Calculated properties

| Compound | Symmetry | Case | Theory | Remark | Change in energy per interstitial (if begun instead near sites of Co, with those atoms pushed between the sites) [eV] | Change in energy per interstitial (if begun instead on the site that a DFT search chose) [eV] |
|---|---|---|---|---|---|---|
| cobalt disilicide (CoSi2) | Fm-3m, cubic | randomly distributed C interstitials, 5.8 per 100 lattice sites, begun on the site that a learned potential chose | LDA on PBEsol geometries | the interstitials may not be on their most stable site; many defects may have changed form on relaxing; not fully relaxed | -0.04 | -0.24 |